Simulation summary

tantalum heminitride (Ta₂N) in P3̄1m, Gaᵢ migration by r2SCAN meta-GGA (remark: not checked against measurements) => migration barrier within the (001) plane 1.75 eV, migration barrier in all three dimensions 3.04 eV, formation energy of the highest transition state for Ga migration, referenced to bulk Ga 7.21 eV, energy cost of the true interstitial over the most stable form, where it replaces a host atom on its site 0.35 eV, activation energy for migration as a true interstitial, with no stop on a host atom's site 1.41 eV
ZrN in Fm-3m, Cd migration by the vacancy mechanism, on N's site, paired with a vacancy of N by RPBE on r2SCAN geometries (remark: not checked against measurements; activation energies built on it missed their lab check) => migration barrier in all three dimensions 3.06 eV, E_saddle,max (solute hops) − E_min (solute–vacancy pair) 2.24 eV
cubic yttrium sesquioxide in Ia3̄, Caᵢ migration, path: the lowest for long-range travel, charge +2 by r2SCAN meta-GGA (remark: not checked against measurements) => activation energy for migration 1.65 eV, pressure derivative of the migration barrier, dE_m/dP 5.6 Å3, rate of change of the diffusion barrier with equibiaxial tensile strain in the (001) plane, lowest value over orientations -183 meV/%, rate of change of the diffusion barrier with equibiaxial tensile strain in the (001) plane, highest value over orientations 32 meV/%, minimum strain derivative of the migration barrier over orientations, uniaxial stress along [110] (tensile strain positive) -154 meV/%, upper limit over orientations of the slope of hopping barrier versus tensile strain, uniaxial loading along [110] 55 meV/%
niobium diboride (NbB₂) in P6/mmm, iridium diffusion by exchange with a vacancy, occupying the Nb lattice site, associated with a missing Nb atom by PBEsol on r2SCAN geometries (remark: not checked against measurements; an upper bound; activation energies built on it missed their lab check) => migration barrier within the (001) plane 4.82 eV, upper bound on the barrier to 3D long-range migration, E_m 8.03 eV, E_saddle,max (solute hops) − E_min (solute–vacancy pair) 1.67 eV
diffusion of the interstitial N along the coincidence interface of Al3Sc(111) with Ti(0001), CSL-type match of 1:4 surface cells, in-plane rotation 0°, Ti strain -1.6% and -1.6% by RPBE (remark: the same calculation in r2SCAN missed its lab check; an idealized interface; the defect probably lies lower away from the interface) => migration barrier E_m, [101̄] direction 0.58 eV, migration barrier E_m, [1̄21̄] direction 0.58 eV, minimum migration barrier over directions, relative to the bulk value -0.32 eV, migration barrier in the easiest direction minus the bulk's, plus the segregation energy -1.83 eV
diffusion of the pair of substitutional Sb and a vacancy on Si sites along the coincidence interface of tetragonal MoSi2(110) with Ti-terminated TiN(111), matched at 4:9 surface cells, rotated by 0.1°, TiN strained by 0.9% and 0.6% by RPBE (remark: the same calculation in r2SCAN missed its lab check; an idealized interface) => migration barrier E_m, [1̄11] direction 2.37 eV, in-plane hopping barrier perpendicular to [1̄11] 2.37 eV, minimum migration barrier over directions, relative to the bulk value 1.49 eV, migration barrier in the easiest direction minus the bulk's, plus the segregation energy 0.29 eV
zirconium (Zr) in P6₃/mmc, magnesium diffusion by exchange with a vacancy, occupying the Zr lattice site, associated with a missing Zr atom by RPBE on r2SCAN geometries (remark: not checked against measurements) => migration barrier within the (001) plane 0.72 eV, upper bound on the barrier to 3D long-range migration, E_m 0.72 eV, E_saddle,max (solute hops) − E_min (solute–vacancy pair) 0.72 eV, impurity–vacancy binding energy (positive if attractive) 0.03 eV
moly disilicide (MoSi₂) in I4/mmm, cobalt diffusion by exchange with a vacancy, occupying the Mo lattice site, associated with a missing Mo atom by r2SCAN meta-GGA (remark: not checked against measurements; an upper bound; a lower path may be missing; activation energies built on it missed their lab check) => migration barrier within the (001) plane 6.38 eV, upper bound on the barrier to 3D long-range migration, E_m 6.75 eV, E_saddle,max (solute hops) − E_min (solute–vacancy pair) 3.60 eV
Ti3SiC2 in P63/mmc, Os migration by the interstitial mechanism by RPBE on r2SCAN geometries (remark: not checked against measurements) => migration barrier within the (001) plane 1.09 eV, upper bound on the barrier to 3D long-range migration, E_m 8.64 eV, formation energy of the highest transition state for Os migration, referenced to bulk Os 2.16 eV
trimolybdenum silicide (Mo₃Si) in Pm3̄n, beryllium diffusion by exchange with a vacancy, occupying the Mo lattice site, associated with a missing Mo atom by PBEsol on r2SCAN geometries (remark: not checked against measurements; an upper bound; activation energies built on it missed their lab check) => migration barrier in all three dimensions 1.48 eV, E_saddle,max (solute hops) − E_min (solute–vacancy pair) 0.46 eV
Ni3Si in Pm-3m, Pd migration by the interstitial mechanism by PBEsol on r2SCAN geometries (remark: not checked against measurements) => migration barrier in all three dimensions 1.47 eV, formation energy of the highest transition state for Pd migration, referenced to bulk Pd 5.28 eV
tantalum disilicide (TaSi₂) in P6₂22, iron diffusion by exchange with a vacancy, occupying the Ta lattice site, associated with a missing Ta atom by PBEsol on r2SCAN geometries (remark: not checked against measurements; an upper bound; a lower path may be missing; activation energies built on it missed their lab check) => activation energy for migration in the [010] direction 5.45 eV, upper bound on the barrier to 3D long-range migration, E_m 5.65 eV, E_saddle,max (solute hops) − E_min (solute–vacancy pair) 4.07 eV
ruthenium monoaluminide (RuAl) in Pm3̄m, yttrium diffusion by exchange with a vacancy, occupying the Ru lattice site, associated with a missing Ru atom by PBEsol on r2SCAN geometries (remark: not checked against measurements; an upper bound; activation energies built on it missed their lab check) => migration barrier in all three dimensions 2.20 eV, E_saddle,max (solute hops) − E_min (solute–vacancy pair) 1.14 eV
tantalum(III) nitride (TaN) in P6̄2m, Cuᵢ migration by r2SCAN meta-GGA (remark: not checked against measurements) => activation energy for migration in the [001] direction 2.18 eV, migration barrier in all three dimensions 2.84 eV, energy cost of the true interstitial over the most stable form, where it replaces a host atom on its site 0.54 eV, activation energy for migration as a true interstitial, with no stop on a host atom's site 1.65 eV
rhodium monosilicide (RhSi) in Pnma, rhodium vacancy diffusion, host-atom diffusion, axes chosen so that c > a > b by RPBE on r2SCAN geometries (remark: not checked against measurements; activation energies built on it missed their lab check) => migration barrier within the (001) plane 2.52 eV, upper bound on the barrier to 3D long-range migration, E_m 3.04 eV
nickel monosilicide (NiSi) in Pnma, hafnium diffusion by exchange with a vacancy, Ni-substitutional, in a pair with V_Ni, axes chosen so that c > a > b by RPBE on r2SCAN geometries (remark: not checked against measurements; an upper bound; activation energies built on it missed their lab check) => activation energy for migration in the [010] direction 1.90 eV, upper limit of the migration energy within the (001) plane 2.59 eV, upper bound on the barrier to 3D long-range migration, E_m 2.59 eV, E_saddle,max (solute hops) − E_min (solute–vacancy pair) 0.69 eV